TaW3S7Te in P3m1, No. 156, Br substitutional on S (Br_S) (site 4 of 7), 1 of 28 replaced / r2SCAN+D3(BJ) / lattice parameter a 3.255 Å / unit-cell edge length c 25.19 Å / mean distance between the dopant and its 3 nearest neighbours 2.640 Å / ΔV_atom/V_atom 0.602 %